Computed values

Formula  Space group  Case  Method  Remark  Result
ordered Sn$_{0.5}$Ge$_{0.5}$S$_{2}$  P2/m  -  PBE+D3(BJ)  -  enthalpy of formation -0.42 eV atom⁻¹
CsBa2PI2  P-6m2  -  GW (G0W0 from LDA)  -  calculated lowest direct bandgap 2.268 eV
ordered MoS$_{1.5}$Se$_{0.5}$  -  two-dimensional crystal, +1.2% biaxial strain in its plane  r2SCAN  -  strain energy per atom 4.101 meV/atom; mean normal membrane stress (tension positive) 1.931 N/m
CdBe$_{3}$S$_{2}$Se$_{2}$  P3m1  at 8 GPa  PBE  -  shear modulus (VRH average) 39.30 GPa; VRH Young's modulus 104.2 GPa; elastic modulus C$_{11}$ 153.2 GPa; elastic modulus C$_{12}$ 67.55 GPa; elastic modulus C$_{13}$ 59.72 GPa
Hg$_{4}$SbB$_{3}$O$_{10}$  Cm  -  PBE  -  volume per atom 15.5 Å3/atom
ordered Hf$_{0.5}$Ti$_{0.5}$N  P$\bar{3}$m1  -  SevenNet-0 (machine-learned potential)  -  bulk modulus B 279 GPa
Ti$_{3}$PdSi$_{4}$  Pm  -2% biaxial strain in the (001) plane  PBEsol  -  mean density of states in a window of roughly ±0.2 eV centred on E$_{F}$ 0.669 states/eV per atom; strain energy per atom 6.794 meV/atom; avg. in-plane stress (+ = tension) -3.716 GPa
ZrNbBSi  R3m  -  PBE  -  mean density of states in a window of roughly ±0.2 eV centred on E$_{F}$ 0.377 states/eV per atom; Fermi-surface average of v$_{F}$ 3.855 10⁵ m/s
rutile VO$_{2}$  -  +1.6% biaxial strain in the (100) plane, other dimensions held  r2SCAN  -  mean density of states in a window of roughly ±0.2 eV centred on E$_{F}$ 0.468 states/eV per atom; spin polarisation in the vicinity of the Fermi level 100 %; largest local magnetic moment (spin contribution) 1.126 Bohr magnetons
tetragonal Ruddlesden-Popper Sr$_{3}$Hf$_{2}$O$_{7}$  I4/mmm  -  r2SCAN  -  calculated lowest direct bandgap 4.485 eV
Nb$_{3}$MoO$_{8}$  Cmmm  -2% biaxial strain in the (100) plane  r2SCAN  -  volume per atom 11.4 Å3/atom
B$_{6}$N$_{5}$P  R32  -  HSE06@PBE  -  calculated lowest direct bandgap 2.800 eV
Ru2P  Pnma  -0.5% biaxial strain in the (001) plane  PBEsol  -  mean density of states in a window of roughly ±0.4 eV centred on E$_{F}$ 0.883 states/eV per atom; strain energy per atom 0.552 meV/atom; avg. in-plane stress (+ = tension) -1.700 GPa
NiMn  P4/mmm  on the lattice of IrMn  PBE  -  average distance from each atom to its closest neighbor 2.623 angstrom; mean Ni-site bond distance (CN = 12) 2.635 angstrom
TaZrN$_{2}$  P3m1  -  PBE  -  volume per atom 14.3 Å3/atom
TaNbN2  Pmm2  -  PBE  -  bulk modulus B 323 GPa
ordered PbSe$_{0.6}$Te$_{0.4}$  C2/m  +1% biaxial strain in the (001) plane, other dimensions held  GFN1-xTB (tight binding)  -  strain energy per atom 4.259 meV/atom; avg. in-plane stress (+ = tension) 2.407 GPa
fluorite-type SiO$_{2}$  -  -  LDA  -  structural energy difference relative to the P1 form 1004 meV/atom
MoReS$_{2}$Se$_{2}$  -  two-dimensional crystal, -1.6% biaxial strain in its plane  PBEsol  doubtful  vacuum work function 4.38 eV
ScFe$_{4}$Al$_{4}$Sn$_{4}$  Fmm2  -  PBE  -  enthalpy of formation -0.02 eV atom⁻¹
Zn$_{4}$SnSe$_{4}$Te  R3m  -  rev-vdW-DF2  -  hole effective mass (harmonic mean over directions) 0.564 m_e
KNbO$_{2}$S  P4mm  +1.5% biaxial strain in the (001) plane  PBE  -  calculated VBM–CBM gap 1.68 eV
Mn$_{2}$BiCl  P3m1  -  PBE  -  volume per atom 23.8 Å3/atom
PbSi$_{3}$C$_{3}$Sn  P3m1  +1.6% biaxial strain in the (0001) plane, other dimensions held  r2SCAN  doubtful: the k-mesh, or the interpolation on it, may be too coarse  mean density of states in a window of roughly ±0.2 eV centred on E$_{F}$ 0.191 states/eV per atom